DFT results

Compound; Case; Theory; Remark; Charge state stable throughout the band gap of amorphous InGaZnO4 [e]
Al on Ga's site near the interface of amorphous Al2O3 on amorphous InGaZnO4; 6.3 Å into the amorphous InGaZnO4 from interface 1; DFT (r2SCAN); "one site in one model; shallow levels aren't counted"; 0.00
O vacancy–SH complex near the amorphous SiO2/amorphous InGaZnO4 interface (model 2); within non-crystalline InGaZnO4, 1.2 Å from interface no. 1; DFT (r2SCAN); "one site in one model; shallow levels aren't counted; the passivant doesn't stay bonded at the defect; includes a wider rearrangement of the stack"; 1